mono-H-terminated Ge(111), one H per top-layer Ge, etch step (*Ge)3Ge(CH3) + HF(g) → (*Ge)2GeF(CH3) + *GeH (HF breaking the Ge-Ge back bond), cell area 1.25 nm²
functional: HSE06-D3(BJ)//r2SCAN+rVV10
remark: r2SCAN+rVV10 missed its lab check on barriers
barrier height measured from the adsorbed state: 2.25 eV
E$_{TS}$ relative to the separated reactants: 2.09 eV
barrier height for the reverse reaction: 1.34 eV

fluorine-assisted activation HI* + F* → HF* + I* on Rh(111) precovered with 11.9 F per nm², A = 1.01 nm²
functional: harmonic transition-state theory on rev-vdW-DF2
remark: this method missed its lab check on clean surfaces' barriers; an adsorbed state may be short-lived; the path may rise further; only an estimate, as no saddle converged
log10 k$_{b}$ (s⁻¹ per site, unit coverages) at 300 °C: -10.7

α-cristobalite SiO$_{2}$(101) surface with 4.9 single silanol groups per nm², those unreacted O-H bonds that were held in place (1 per cell) around the step In-O-H* + HfCl4 → In-O-HfCl3* + HCl (earlier: InMe3 binds at O-H and loses Me as CH4, then H2O replaces the grafted group's Me with OH, releasing CH4 (twice)), simulation cell of 1.6 nm²
functional: finite-field PBEsol
remark: not checked against measurements; another conformer than in r2SCAN+rVV10; the product may have lower forms; each bond is taken as a local mode
sum of the infrared intensities of their stretching vibrations after the step, for light polarized along the surface normal: 17 km/mol

amorphous 3:1:1 indium-gallium-zinc oxide, In atom (bonded to 6 O; 3.60 Å from the defect) at interstitial H (charge -1; as H on metal; nearest metals Zn at 1.6 Å, In at 2.0 Å, In at 2.7 Å, Ga at 3.1 Å and In at 3.4 Å)
functional: HSE06 on r2SCAN geometries
remark: such values missed their lab check, which had only other elements; a learned potential made the glass; usually not the lowest form at this charge
¹¹⁵In nuclear quadrupole coupling constant (C_Q): 133 MHz

3C-SiC (space group F-43m), Au on Si's site, 3C polytype, charge +2, spin 1/2, about C3v symmetry, nucleus: Si with 4 C at 1.88 to 1.89 Å, 3.43 Å from the atom with the most spin, mean of 3 alike
functional: r2SCAN on HSE06 geometries
Voronoi spin population of the atom: -0.001 electrons

AlCl₃* → AlCl₂* + Cl* on the Al-terminated RuAl(100) surface with 1.9 PF₃/nm² preadsorbed, in-plane cell area 1.07 nm²
functional: harmonic transition-state theory on r2SCAN+rVV10//rev-vdW-DF2
remark: the same calculation in rev-vdW-DF2 missed its lab check on clean surfaces' barriers; may be too fast, as any rise to the separated fragments isn't counted
base-10 logarithm of the forward reaction rate constant in s⁻¹ at 200 °C: 6.5
base-10 logarithm of the forward reaction rate constant in s⁻¹ at 300 °C: 7.6
base-10 logarithm of the forward reaction rate constant in s⁻¹ at 400 °C: 8.4
decadic logarithm of the reactive sticking coefficient at 300 °C in the absence of blocking by the layer: 0.0

hexagonal lanthanum oxide, $\mathrm{Hf_{La}}$–$\mathrm{F_{O}}$ pair, charge -1, spin 1/2, on the O site with 6 La at a mean 2.73 Å, about C1 symmetry, nucleus: La with 7 O at 2.39 to 2.99 Å, 3.75 Å from the atom with the most spin
functional: PBEsol on HSE06 geometries
remark: the cell is far too small for this state; the isotropic part lacks core polarization
isotropic part of the ¹³⁹La hyperfine tensor: 22.5 MHz
anisotropic ¹³⁹La hyperfine coupling constant b (A∥ = a + 2b): 8.72 MHz

a-Zr$_{2}$Al$_{2}$O$_{7}$, reaction Al-O + H2 → Al-H + H-O of one molecule with one Al-O bond, at one 1.86 Å bond between the attacked Al (bonded to 5 O) and the leaving O (bonded to 2 Al and 2 Zr, at 90°, 132° and 140° to the bond), selected for its low transition state
functional: r2SCAN+rVV10
remark: this method missed its lab check on reaction energies; a learned potential made the glass; other bonds change too; the search is unsure in glasses with a metal
ΔE$_{r}$ with respect to the isolated gas molecule and the empty glass host (exothermic if < 0): 0.77 eV

surface step [AlH$_{2}$(Me-amd)]_ads → [AlH$_{2}$]_ads + [Me-amd]_ads on the Cu(111) facet, Me-amd: N,N'-dimethylacetamidinate
functional: rev-vdW-DF2
remark: this method missed its lab check; DFT didn't follow the whole path
E$_{a}$ from the adsorbed reactant: 0.63 eV

vanadium nitride (space group P$\bar{6}$m2), rhenium hopping between interstitial positions
functional: r2SCAN
remark: not checked against measurements; a lower path may be missing
migration energy for three-dimensional diffusion: 2.36 eV
highest saddle-point energy along the Re diffusion path relative to bulk Re: 14.09 eV

Ta (space group Im-3m), kink in the step along [001] on the (110) surface, unreconstructed, from the vicinal (10 5 -1) surface with kinks 8.2 Å apart and terraces 7.0 Å wide
functional: PBEsol
remark: the same calculation in r2SCAN+rVV10 missed its lab check
E$_{kink}$: 274 meV
estimated mean kink–kink distance for noninteracting thermal kinks at T = 25 °C: 7100 nm
estimated mean kink–kink distance for noninteracting thermal kinks at T = 200 °C: 140 nm
estimated mean kink–kink distance for noninteracting thermal kinks at T = 400 °C: 19 nm

beta-silicon nitride, $\mathrm{Rh_{i}}$ defect, charge -2, spin 1/2, about C3h symmetry, nucleus: N with 3 Si at 1.73 to 1.78 Å and 1 Rh at 2.55 Å, 2.55 Å from the atom with the most spin, mean of 3 alike
functional: HSE06
remark: this charge is never the stable one
p-projected spin magnetization within the atom's PAW sphere: 0.034 electrons

a-InZnO (In:Zn = 1:2), 11 non-hydroxyl O atoms (those within 4 Å of the defect) at interstitial H (charge -1; as a hydroxyl; nearest metals In at 2.5 Å, In at 2.6 Å, In at 2.8 Å, In at 2.9 Å and In at 3.3 Å)
functional: r2SCAN
remark: not checked against measurements; a learned potential made the glass; metals trap two of the electrons, and in HSE06 such forms are almost never as stable as charge +1; includes a lasting rearrangement of the glass; without the cell's charged background, about 0.2 eV higher per unit of positive charge
mean O 1s ΔBE (initial state, same atoms, defective minus defect-free): 0.07 eV

zirconium disilicide (space group Cmcm), C49-type, c < a < b, uniaxial tensile stress along [001], other stress components zero
functional: PBEsol
remark: past the first instability in r2SCAN
σ$_{true}$ at 10% tensile strain: 17.5 GPa
σ$_{true}$ at 12.5% tensile strain: 20.0 GPa
σ$_{true}$ at 15% tensile strain: 22.5 GPa
σ$_{true}$ at 17.5% tensile strain: 24.7 GPa
σ$_{true}$ at 20% tensile strain: 25.9 GPa
σ$_{true}$ at 22.5% tensile strain: 25.2 GPa

silicon carbodiimide nitride (space group Aea2), $\mathrm{Be_{Si}}$ defect
functional: HSE06
no-phonon line energy for electron trapping by the defect in charge state -1: 4.07 eV
relaxation energy for electron capture in charge state -1: 0.65 eV
average vibrational quantum for electron capture by a centre of charge -1: 117 meV
Huang–Rhys factor (lower bound) for electron capture in the -1 charge state: 5.5
classical electron capture barrier for charge state -1: 4.54 eV
peak photon energy emitted if electron capture by the -1 charge state is radiative: 3.43 eV

amorphous 2:1:3 indium-gallium-zinc oxide, In atom (with a share of the trapped electrons; neighbours O at 2.15, 2.24, 2.32 and 2.34 Å; nearest metal In at 3.35 Å; 1.91 Å from the defect) at an O vacancy (charge 0; the missing O was bonded to 3 In and 1 Zn; nearest metals In at 1.9 Å, Zn at 2.3 Å, In at 2.4 Å, In at 2.5 Å and Zn at 2.8 Å)
functional: HSE06 on r2SCAN geometries
remark: such values missed their lab check, which had only other elements; a learned potential made the glass; it may ionize in a larger cell
¹¹⁵In nuclear quadrupole coupling constant (C_Q): -200 MHz
quadrupole asymmetry parameter η: 0.23

Al_In-F complex near the a-HfO$_{2}$/a-In$_{2}$O$_{3}$ interface, depth in a-In$_{2}$O$_{3}$ = 6.7 Å, relative to interface 1
functional: HSE06
remark: one site in one model; includes a wider rearrangement of the stack; not checked against measurements
E$_{bind}$ of F (isolated-atom reference, positive = stable against loss of the atom), same charge 0 with and without the atom: 2.28 eV
F binding energy with E$_{F}$ at the valence band edge of a-In$_{2}$O$_{3}$ (free-atom reference, positive = bound): 5.74 eV
binding energy with respect to atomic F (positive = exothermic binding) at E$_{F}$ = E$_{V}$ + E$_{g}$/2 of amorphous In$_{2}$O$_{3}$: 3.70 eV
binding energy with respect to atomic F (positive = exothermic binding) at E$_{F}$ = E$_{C}$ of amorphous In$_{2}$O$_{3}$: 3.06 eV

CuAu-type InGaAs$_{2}$, $\mathrm{As_{Ga}}$ defect, total magnetization (μB): 1 for q = +1, 0 for q = 0
functional: HISS
remark: such barriers missed their lab check, and real ones can be far lower
classical barrier for electron capture at charge state +1 (configuration-coordinate diagram): 0.01 eV
Marcus-theory energy barrier to electron capture, initial charge +1: 0.01 eV
classical barrier to hole trapping by the defect in charge state 0, from configuration-coordinate curves: 0.81 eV
E$_{b}$ (Marcus), hole capture, q = 0: 0.69 eV

hafnium diboride (space group P6/mmm), carbon hopping between interstitial positions, rate-limiting saddle for diffusion confined to the (001) plane, C bonded to 2 B, with host B atoms pushed off their ideal sites
functional: r2SCAN
remark: rough, from a coarse k-mesh
relaxation volume: 11.1 Å³

aqueous reaction H2O + H10Si5 (SMILES [SiH2]1[SiH2][SiH2][SiH2][SiH2]1) → SiH2(OH)(SiH2SiH2SiH2SiH3), un-ionized molecules at 1 M in pure water, without explicit solvation
functional: LC-ωPBE-D3(BJ)/SMD//B3LYP-D4
remark: checked against only a few measurements
ΔG of reaction (25 °C): -42.1 kJ/mol

a-InZnO (In:Zn = 1:5), O atom (neighbours Zn at 1.95 Å (which has 4 O), Zn at 1.96 Å (4 O), Zn at 1.96 Å (4 O), Zn at 2.01 Å (4 O)), quenched sample no. 4, free of defects, convolved with a 1 eV broadening function, energies calibrated on the observed peak of ZnO
functional: r2SCAN with half a core hole
remark: not checked against measurements; a learned potential made the glass
O K-edge absorption cross section at the 1st of 4 peaks: 1.18 Mb
σ$_{abs}$ at O K-edge peak 2 of 4: 0.91 Mb
peak absorption cross section σ$_{peak}$ at the oxygen K edge (3rd peak out of 4): 0.62 Mb
cross section at the 4th of 4 maxima in the O K-edge XANES: 0.44 Mb

Si–O bond cleavage in SiF$_{3}$-OSiH$_{3}$ (a cluster model of SiO$_{2}$) by HF in aqueous solution, 1 M etchant, 6 more waters treated explicitly, associative channel
functional: ωB97M-V/SMD//B3LYP-D4
remark: this method missed its lab check
Gibbs free energy change from the separated reactants to the product complex at 25 °C: -0.7 kJ/mol

sapphire (alumina), platinum hopping between interstitial positions, path: the lowest for long-range travel, charge 0
functional: PBEsol
remark: depends on the cell's size; not checked against measurements
barrier height for migration: 1.19 eV

polar o-phase (Pca21) HfO$_{2}$ (010) film with 6 layers of metal ions and vacuum on both sides, polar along c, 2×1 lateral cell, bare faces, 2 Y for Hf with 1 O vacancy per 53 Å², dopants in the innermost layers
functional: LDA on r2SCAN+rVV10 geometries
remark: not checked against measurements; includes the doped film's leaving its phase
dopant formation energy with bixbyite Y$_{2}$O$_{3}$ as source and monoclinic HfO$_{2}$ as sink: -0.519 eV per Y